bare m-HfO2(-111) surface, surface Hf atom (bonded to 6 O, and to F of the adsorbate; 1.1 Å below the adsorbate-free surface's top heavy atom; one of 2 alike) beside intact adsorbed MoF6, coverage 0.76 per nm² by r2SCAN ΔSCF on r2SCAN+rVV10 geometries (remark: its lab check passed, but had no case like this; at best metastable, as a reacted form is lower; less sure for a transition metal in a compound) → Hf 4f7/2 binding energy shift relative to the substrate peak 0.26 eV, initial-state contribution to the substrate-referenced hafnium 4f7/2 binding-energy shift 0.13 eV, core-hole screening contribution to the Hf 4f7/2 BE shift relative to the substrate signal 0.13 eV